Crystal & Symmetry & Case & Functional & Remark & Result \\
\hline
KGeP & R3m & - & PET-OMat-S (machine-learned potential) & - & ΔE$_f$ -0.3 eV/atom \\
ordered Sc$_{0.75}$In$_{0.25}$N & Pm$\bar{3}$m & under an applied pressure of 1.5 GPa & DFT (PBEsol) & without LO-TO splitting & ω$_{max}$(Γ) 536 cm^-1 \\
Nb$_2$Ta$_2$CN & Pm & - & DFT (PBEsol) & without LO-TO splitting & ω$_{max}$(Γ) 671 cm^-1 \\
LaSrSi$_4$ & I$\bar{4}$m2 & - & DFT (PBEsol) & - & D(E) averaged from about 0.2 eV below to about 0.2 eV above E$_F$ 0.372 states/eV per atom; direction-averaged Drude plasma frequency 4.107 eV; Drude ħω_p (ab-plane component) 4.518 eV; bare c-axis plasma frequency ω$_p$,c 3.126 eV; ρ$_{0λ}$ averaged over transport directions 18.32 10⁻¹⁶ Ω m²; ρ$_{0λ}$ within the basal plane 16.27 10⁻¹⁶ Ω m² \\
InGa$_3$As$_2$Bi$_2$ & Amm2 & - & DFT (PBEsol) & - & D(E) averaged from about 0.2 eV below to about 0.2 eV above E$_F$ 0.088 states/eV per atom; isotropic shear modulus μ (Hill approximation) 23.31 GPa; modulus of elasticity (Hill average) 60.44 GPa; ν$_{VRH}$ 0.296; polycrystalline longitudinal sound velocity 3.515 km/s; polycrystalline shear wave velocity 1.892 km/s \\
ScHgRbF$_6$ & P312 & - & DFT (r2SCAN) & without LO-TO splitting & ω$_{max}$(Γ) 479 cm^-1 \\
Mg$_2$BN$_2$Br & C2/c & under an applied pressure of 4 GPa & DFT (r2SCAN) & - & calculated band-gap energy 4.1 eV \\
NbTaZr$_2$O$_8$F$_2$ & P2 & (001) plane strained biaxially by +1.5% & hybrid DFT (HSE06) & - & calculated band-gap energy 4.9 eV \\
NbSi5C4Ge2 & P3m1 & - & DFT (PBEsol) & - & cell volume per atom 13 A^3/atom \\
ordered Mg$_{0.75}$Hg$_{0.25}$Te & P$\bar{4}$3m & - & DFT (PBEsol) & - & bulk modulus B 38 GPa \\
ScAgSn & Amm2 & - & DFT (r2SCAN) & - & crystallographic density D$_x$ 7.189 g/cm3; mean nearest-neighbor separation 2.861 Å; cell parameter a 3.286 Å; b 4.700 Å; lattice parameter c 8.122 Å; mean Sn-site bond distance (CN = 10) 3.043 Å \\
CdZnMg$_2$O$_4$ & I$\bar{4}$ & - & r²SCAN+D3(BJ) & doubtful: it includes the strain energy of another functional's geometry & ΔE$_f$ -2.1 eV/atom \\
CuTaGeSi & P4/nmm & - & DFT (r2SCAN) & - & ΔE$_f$ -0.2 eV/atom \\
LiN$_3$ & R$\bar{3}$m & - & DFT (LDA) & doubtful: the cell is unstable against strain in DFT & elastic stiffness c11 78.70 GPa; elastic stiffness c12 23.16 GPa; elastic stiffness c13 26.50 GPa; elastic stiffness c33 197.8 GPa; elastic stiffness c44 -25.90 GPa \\
TiAgCuFr$_2$Se$_4$ & C222 & - & DFT (r2SCAN) & - & cell volume per atom 30 A^3/atom \\
FeTiF6 & P-1 & on the lattice of MnTiF6 & hybrid DFT (HSE06) & - & magnetic moment 0.0 μB per atom \\